DFT results

cubic strontium chromium rhenium oxide (Sr2CrReO6) (Fm-3m) / r2SCAN / nearest neighbours (Re–O) 1.95 Å / nearest neighbours (Cr–O) 1.96 Å / nearest neighbours (Sr–O) 2.76 Å
monoclinic copper diphosphide (CuP2) (P2_1/c) / r2SCAN / nearest neighbours (P–P) 2.20 Å / nearest neighbours (Cu–P) 2.25 Å
Gd2ZrO5 (Cmcm) / r2SCAN / nearest neighbours (Zr–O) 2.03 Å / nearest neighbours (Gd–O) 2.23 Å
trigonal Sr2P (P-3m1) / r2SCAN+rVV10 / nearest neighbours (Sr–P) 3.00 Å